Compound; Symmetry; Method; Result
Ti2VO6; Pnnm; r2SCAN+U; "V–O nearest-neighbor distance 1.81 angstrom; Ti–O nearest-neighbor distance 1.88 angstrom"
SbSBr; Pnma; r2SCAN+rVV10; "Sb–S nearest-neighbor distance 2.49 angstrom; Sb–Br nearest-neighbor distance 2.93 angstrom"